We ran r2SCAN+rVV10 on FrNbTe3 (P63mc) and found that its colour CIELAB (L*) is 57, its colour CIELAB (a*) is 11, its colour CIELAB (b*) is -3 and its colour CIELAB (C*) is 12.
When MgZrIr$_4$Zn$_2$ (P4/mmm) is calculated with r2SCAN, the colour CIELAB (L*) is 79, the colour CIELAB (a*) is -9, the colour CIELAB (b*) is 5 and the colour CIELAB (C*) is 10.
When HfZrFeCu (F$\bar{4}$3m) is calculated with r2SCAN, the colour CIELAB (L*) is 75, the colour CIELAB (a*) is 2, the colour CIELAB (b*) is 5 and the colour CIELAB (C*) is 5.
We ran r2SCAN+rVV10 on TaNiSe$_5$ (Cmcm) and found that its colour CIELAB (L*) is 74, its colour CIELAB (a*) is -3, its colour CIELAB (b*) is 12 and its colour CIELAB (C*) is 13.
We ran r2SCAN+rVV10 on Sr$_2$CaPd$_4$Bi$_3$ (P$\bar{4}$m2) and found that its colour CIELAB (L*) is 71, its colour CIELAB (a*) is 8, its colour CIELAB (b*) is 4 and its colour CIELAB (C*) is 9.
When Y3Os8B6 (Fmmm) is calculated with r2SCAN, the colour CIELAB (L*) is 77, the colour CIELAB (a*) is 4, the colour CIELAB (b*) is 10 and the colour CIELAB (C*) is 11.
We ran r2SCAN on Ca$_2$Cu$_7$Al$_{12}$ (P$\bar{3}$) and found that its colour CIELAB (L*) is 85, its colour CIELAB (a*) is -1, its colour CIELAB (b*) is 0.00 and its colour CIELAB (C*) is 1.
When Sc$_2$Ni$_2$Si (Immm) is calculated with r2SCAN, the colour CIELAB (L*) is 74, the colour CIELAB (a*) is 5, the colour CIELAB (b*) is -1 and the colour CIELAB (C*) is 5.
When LiPdPt$_6$ (Fm$\bar{3}$m) is calculated with r2SCAN, the colour CIELAB (L*) is 90, the colour CIELAB (a*) is -1, the colour CIELAB (b*) is 5 and the colour CIELAB (C*) is 5.
We ran r2SCAN on Sc2PtSn (P21/m) and found that its colour CIELAB (L*) is 77, its colour CIELAB (a*) is 1, its colour CIELAB (b*) is 7 and its colour CIELAB (C*) is 7.
When Ag$_2$InTeSe$_4$ (I$\bar{4}$m2) is calculated with r2SCAN, the colour CIELAB (L*) is 76, the colour CIELAB (a*) is -1, the colour CIELAB (b*) is 2 and the colour CIELAB (C*) is 3.
When Y$_2$ScAuO (P4/mmm) is calculated with r2SCAN, the colour CIELAB (L*) is 78, the colour CIELAB (a*) is -8, the colour CIELAB (b*) is 8 and the colour CIELAB (C*) is 11.
When SrPdGa$_2$Ge (Cmcm) is calculated with r2SCAN, the colour CIELAB (L*) is 76, the colour CIELAB (a*) is 0.00, the colour CIELAB (b*) is 1 and the colour CIELAB (C*) is 1.
When Zn3Ga2Sn (C2/m) is calculated with r2SCAN, the colour CIELAB (L*) is 92, the colour CIELAB (a*) is 1, the colour CIELAB (b*) is 0.00 and the colour CIELAB (C*) is 1.
We ran r2SCAN on Ni$_2$Rh$_4$Sn$_2$B (I4/mmm) and found that its colour CIELAB (L*) is 83, its colour CIELAB (a*) is -2, its colour CIELAB (b*) is 7 and its colour CIELAB (C*) is 7.
When La$_2$Mg$_4$IrCu (Amm2) is calculated with r2SCAN, the colour CIELAB (L*) is 81, the colour CIELAB (a*) is 1, the colour CIELAB (b*) is 2 and the colour CIELAB (C*) is 2.
We ran r2SCAN on CaMgPtIn (Amm2) and found that its colour CIELAB (L*) is 75, its colour CIELAB (a*) is 7, its colour CIELAB (b*) is -2 and its colour CIELAB (C*) is 7.
When CaPtAl2Si (I4mm) is calculated with r2SCAN, the colour CIELAB (L*) is 78, the colour CIELAB (a*) is -2, the colour CIELAB (b*) is -2 and the colour CIELAB (C*) is 3.
We ran r2SCAN on Rh$_2$CrAl (P4/mmm) and found that its colour CIELAB (L*) is 78, its colour CIELAB (a*) is -2, its colour CIELAB (b*) is 4 and its colour CIELAB (C*) is 4.
When Nb$_5$As$_3$ (Pnma) is calculated with r2SCAN, the colour CIELAB (L*) is 78, the colour CIELAB (a*) is 1, the colour CIELAB (b*) is 3 and the colour CIELAB (C*) is 3.
We ran r2SCAN on Ti$_2$MoNi (P4/mmm) and found that its colour CIELAB (L*) is 84, its colour CIELAB (a*) is -5, its colour CIELAB (b*) is 5 and its colour CIELAB (C*) is 7.
When half-Heusler VCoSb is calculated with r2SCAN, the colour CIELAB (L*) is 75, the colour CIELAB (a*) is 1, the colour CIELAB (b*) is -4 and the colour CIELAB (C*) is 4.
When ZrTiIr (Pnma) is calculated with r2SCAN, the colour CIELAB (L*) is 75, the colour CIELAB (a*) is 2, the colour CIELAB (b*) is 4 and the colour CIELAB (C*) is 4.
We ran r2SCAN on TiPd$_6$Cu (P4/mmm) and found that its colour CIELAB (L*) is 86, its colour CIELAB (a*) is -1, its colour CIELAB (b*) is 2 and its colour CIELAB (C*) is 2.
When CaRh$_2$B$_2$N (I4/mmm) is calculated with r2SCAN, the colour CIELAB (L*) is 75, the colour CIELAB (a*) is 5, the colour CIELAB (b*) is 3 and the colour CIELAB (C*) is 5.
We ran r2SCAN on ScHf$_5$ (Cm) and found that its colour CIELAB (L*) is 79, its colour CIELAB (a*) is -6, its colour CIELAB (b*) is 0.00 and its colour CIELAB (C*) is 6.
We ran r2SCAN on Ca$_6$RhAu$_5$ (Immm) and found that its colour CIELAB (L*) is 84, its colour CIELAB (a*) is -3, its colour CIELAB (b*) is 20 and its colour CIELAB (C*) is 20.
When TiW (Pmmn) is calculated with r2SCAN, the colour CIELAB (L*) is 79, the colour CIELAB (a*) is -1, the colour CIELAB (b*) is 3 and the colour CIELAB (C*) is 3.
We ran r2SCAN on Cu$_3$GeSeS$_3$ (Cm) and found that its colour CIELAB (L*) is 56, its colour CIELAB (a*) is -2, its colour CIELAB (b*) is 5 and its colour CIELAB (C*) is 6.
When antiperovskite Gd$_3$AlC is calculated with r2SCAN, the colour CIELAB (L*) is 75, the colour CIELAB (a*) is -2, the colour CIELAB (b*) is 5 and the colour CIELAB (C*) is 6.
When Sc$_3$In$_3$TiSe$_8$ (R$\bar{3}$m) is calculated with r2SCAN+rVV10, the colour CIELAB (L*) is 64, the colour CIELAB (a*) is 0.00, the colour CIELAB (b*) is -4 and the colour CIELAB (C*) is 4.
When In$_4$Ga$_5$Sn (P4/nmm) is calculated with r2SCAN, the colour CIELAB (L*) is 93, the colour CIELAB (a*) is 0.00, the colour CIELAB (b*) is 1 and the colour CIELAB (C*) is 1.